Simulation summary

At the hybrid DFT (HSE06) level, tungsten substituting for gallium together with added fluorine near the amorphous HfO2/amorphous InGaZnO4 interface (distance from interface 1 into the amorphous InGaZnO4: 1.4 Å) (remark: one site in one model; shallow levels aren't counted; includes a wider rearrangement of the stack) shows a stable charge across the gap of amorphous InGaZnO4 of 2 e.